DFT results

r²SCAN predicts that a substitutional vanadium impurity at the Hf site in baddeleyite-type hafnia (N↑ − N↓ equivalent to 2 μB at q = -1 and 3 μB at q = -2) (remark: the host also self-traps holes; such values missed their lab check) has an emission width at 0 K (hole capture at charge -2) of 0.50 eV.